Calculated properties

When Al4Ni2ZnZr in No. 139 is calculated with r2SCAN meta-GGA, the ⟨V_Bader⟩(Zr) is 15.6 Å3, the ⟨V_Bader⟩(Ni) is 20.4 Å3, the ⟨V_Bader⟩(Zn) is 17.6 Å3 and the ⟨V_Bader⟩(Al) is 10.3 Å3.
We ran r2SCAN meta-GGA on GeSe8Ti4 in No. 166 and found that its ⟨V_Bader⟩(Ti) is 10.0 Å3, its ⟨V_Bader⟩(Ge) is 16.5 Å3 and its ⟨V_Bader⟩(Se) is 30.0 Å3.
When Br2Cl4Rb2Re in No. 139 is calculated with r2SCAN+rVV10, the ⟨V_Bader⟩(Rb) is 27.3 Å3, the ⟨V_Bader⟩(Re) is 13.8 Å3, the ⟨V_Bader⟩(Br) is 34.2 Å3 and the ⟨V_Bader⟩(Cl) is 29.8 Å3.
When Cl9Hg2Rb3Sr in No. 164 is calculated with r2SCAN+rVV10, the ⟨V_Bader⟩(Rb) is 31.9 Å3, the ⟨V_Bader⟩(Sr) is 17.7 Å3, the ⟨V_Bader⟩(Hg) is 18.8 Å3 and the ⟨V_Bader⟩(Cl) is 34.3 Å3.